DFT results

[PBEsol on HSE06 geometries] cubic indium sesquioxide, molybdenum replacing indium, charge +2, spin 1/2, on the In site with 6 O at a mean 2.19 Å, about C2 symmetry, nucleus: In with 6 O at 2.11 to 2.29 Å, 3.39 Å from the atom with the most spin, mean of 2 alike: e²Qq/h of ¹¹⁵In = 128 MHz, atomic spin population (Voronoi partitioning) = 0.016 electrons